[r²SCAN] wurtzite ZnO [P63mc], S on O's site next to a vacancy of Zn, charge 0, Cs symmetry, local vibrational mode: the highest of 4 found about its light atoms, mainly a stretch of O-S (remark: its lab check passed, but had no case like this; may lie within the host's longitudinal optical band): harmonic wavenumber = 597 cm-1, harmonic wavenumber (³⁴S in place of ³²S at the defect's S) = 593 cm-1
[HSE06 at r2SCAN's lattice] α-quartz SiO2 [P3221], Al on Si's site next to Hf on Si's site, charge 0, C1 symmetry, local vibrational mode: the only one, mostly of atoms other than the defect's Al, in a phonon gap (remark: its lab check passed, but had no case like this): harmonic wavenumber = 1043 cm-1